Calculated properties

trigonal Ni₂Al₃ (P-3m1, trigonal), potassium diffusion by exchange with a vacancy, occupying the Ni lattice site, associated with a missing Ni atom / PBEsol on r2SCAN geometries (remark: the same calculation in r2SCAN missed its lab check; an upper bound) / activation energy for diffusion with a frozen-in vacancy concentration 0.55 eV
gaseous Re(O)Me, name: methyloxorhenium / binary-encounter-Bethe (BEB) theory on G0W0 levels//ωB97X-D3(BJ) (remark: not checked against measurements) / total EI cross section (50 eV) 10.5 Å² / total EI cross section (70 eV) 11.0 Å² / total EI cross section (100 eV) 10.7 Å² / total EI cross section (200 eV) 8.52 Å² / total EI cross section (500 eV) 5.05 Å² / total EI cross section (1000 eV) 3.07 Å²